Computed values

Formula	Space group	Functional	Result
Mn4SiO7TeCl2	P21/m	r2SCAN+U+rVV10	E_vac − E_CBM (monolayer) 3.97 eV; monolayer thickness excluding van der Waals radii 12.80 Å; repeat distance per layer in the bulk 12.53 Å; min. interlayer contact length 2.99 Å
Na2TeBr6	R-3	r2SCAN+rVV10	E_vac − E_CBM (monolayer) 4.26 eV; monolayer thickness excluding van der Waals radii 3.17 Å; layer strain upon isolation from the bulk 0.0 %; repeat distance per layer in the bulk 6.19 Å; min. interlayer contact length 3.86 Å
TlOCl	Pmmn	r2SCAN+rVV10	E_vac − E_CBM (monolayer) 6.38 eV; monolayer thickness excluding van der Waals radii 5.84 Å; repeat distance per layer in the bulk 8.10 Å; min. interlayer contact length 3.61 Å
ZrPbO3	R-3	r2SCAN+rVV10	E_vac − E_CBM (monolayer) 1.15 eV; monolayer thickness excluding van der Waals radii 4.46 Å; layer strain upon isolation from the bulk -1.0 %; repeat distance per layer in the bulk 6.13 Å; min. interlayer contact length 3.31 Å